Calculated properties

Crystal	Space group	System	Method	Electronic DOS in a window of about ±0.2 eV centered on the Fermi energy [states/eV per atom]	Average electron speed at the Fermi level [10⁵ m/s]
ZnSc2O	R3m, rhombohedral	in the unit cell of MgSc2O	HSE06 hybrid DFT	0.593	3.289